According to r2SCAN+rVV10, a free-standing (001) film of 6 cation layers cut from monoclinic (P21/c) HfO2 (with 1 × (O replaced by NH) on each face per 26 Å² cell) (remark: not checked against measurements; sensitive to the arrangement of H; the k-mesh can miss a band edge) has a mean electron affinity χ of the two faces, referenced to the bulk conduction band minimum of 2.21 eV.
According to HSE06 on r2SCAN+rVV10 geometries, a free-standing Hf0.5Zr0.5O2 slab (parent phase: monoclinic P21/c, orientation: (100), cation layers: 6) (Hf and Zr ordered in alternating planes, 2 × (O → NH) per face per 27 Å² surface cell) (remark: not checked against measurements; sensitive to the arrangement of H; the k-mesh can miss a band edge) has a mean electron affinity χ of the two faces, referenced to the bulk conduction band minimum of 1.46 eV.
At the HSE06 on r2SCAN+rVV10 geometries level, a slab model of the orthorhombic Pca21 ZrO2 (010) surface (free-standing, 6 cation layers) (c as the polar axis, biaxial strain of +1.5%, no adsorbates) (remark: not checked against measurements; it may have no barrier to the lower form; only metastable; the k-mesh can miss a band edge) shows a mean electron affinity χ of the two faces, referenced to the bulk conduction band minimum of 3.11 eV.